formula; symmetry; theory; result
monoclinic Sr2N2Cl; C2/c; r²SCAN-L; DOS within ~0.2 eV of EF 0.437 states/eV per atom
rhombohedral TlAlNAs; R3m; BEEF-vdW; DOS within ~0.2 eV of EF 0.273 states/eV per atom
tetragonal HfNbCu2Si4; P4mm; DFT-PBEsol; "DOS within ~0.2 eV of EF 0.195 states/eV per atom; isotropic shear modulus μ (Hill approximation) 109.1 GPa; Young's modulus E in the Hill approximation 267.2 GPa; elastic tensor component C11 284.1 GPa; elastic tensor component C12 118.5 GPa; elastic tensor component C13 104.7 GPa"
MnP-type ZrTe; Pnma; SCAN+rVV10; DOS within ~0.2 eV of EF 0.394 states/eV per atom